Q: What does Stillinger-Weber (force field) give for CdZn₃S₄ in Pmn2₁, no. 31?
A: The V/N is 21.1 Å³ per atom.

Q: What does r2SCAN-L give for MgHg2STe2 in Cm?
A: The V/N is 31.5 Å³ per atom.

Q: What does MACE-MPA-0 (machine-learned potential) give for Lu₃AlN in Pm-3m, no. 221?
A: The V/N is 20.0 Å³ per atom.

Task: estimate the PET-OMAD-S (machine-learned potential) result for Ta₂VMo₃ in R-3m, no. 166.
Answer: V/N 16.1 Å³ per atom